Computed values

Calculations on Sc4In2Al2ON7 (R3m) (well-separated dopants) with N12 yield a calculated widest gap near the Fermi level of 0.944 eV and a calculated gap between filled and empty levels of 0.000 eV. With r2SCAN+SOC, we obtain for a neutral Nb vacancy (site 4 of 4) in Nb2MoAlC2 (P3m1) (48-atom cell) (remark: doubtful: the cells may differ in a second way, such as a distortion that only some of them made, so their differences needn't come from the stated change) a density of states within about 0.4 eV of the Fermi level of 0.448 states/eV per atom. With B3LYP, we obtain for KH4F5 (I41/a) a calculated widest gap near the Fermi level of 9.878 eV and a calculated gap between filled and empty levels of 9.878 eV. With DFT-HSE06, we obtain for S substituting for O (site 7 of 8) in AgNb3O8 (Cm) (6.25% S) a lattice constant a of 13.41 Å, a lattice constant b of 3.883 Å, a lattice constant c of 7.312 Å, a mean distance from the doped site to its 3 nearest neighbours of 2.433 Å and a change in volume per atom of 5.054 %. Calculations on substitutional Te on the Sb site in LaZnSbS (R-3m) (1 of 8 replaced) with r2SCAN-L (remark: doubtful: it includes the strain energy of another functional's geometry) yield a substitution energy of -0.4 eV. Calculations on substitutional Mg on the Ir site in Cr-Ir compound Cr3Ir (Pm-3n) (25% Mg substitution) with DFT (LDA) yield a density of states within about 0.4 eV of the Fermi level of 1.186 states/eV per atom. With DFT-r2SCAN, we obtain for the (0 1 0) surface plane of BaTa2O6 (barium tantalum oxide) (C2/m) (7.8 Å thick film) an ionization potential of 6.4 eV. With r2SCAN+SOC, we obtain for neutral Zr on the Ga site in Zr-Ru-Co-Ga compound ZrRuCoGa (F-43m) (relative to the pure elements, supercell of 32 atoms) a formation energy of 0.9 eV. With r2SCAN+rVV10, we obtain for a neutral Ag vacancy (site 1 of 3) in Ag5SnSe6 (silver tin selenide) (C2/m) (relative to the pure elements, supercell of 36 atoms) a formation energy of 0.6 eV. With DFT-r2SCAN, we obtain for the (0 0 1) surface plane of α-spodumene (LiAlSi2O6) (4.9 Å thick film) a surface energy of 1.6 J/m². Calculations on the (1 0 0) surface plane of rutile CrO2 (8.8 Å thick film) with rev-vdW-DF2+U yield a net magnetic moment of 0.7 μB per atom. Calculations on Sc6Te3SeS2 (C2/m) with DFT-r2SCAN yield a lattice constant a of 6.787 Å, a lattice constant b of 11.77 Å, a lattice constant c of 6.930 Å and a β of the conventional cell of 109.0 °.